Simulation summary

TiNbI₈ (space group C2, no. 5)
functional: MACE-MPA-0+D3(BJ) (machine-learned potential)
atomic volume: 36.6 Å³ per atom

Ru₁₁Pt (space group Pmm2, no. 25), uniaxial [100] strain of +0.75%
functional: PET-OMat-S (machine-learned potential)
atomic volume: 14.0 Å³ per atom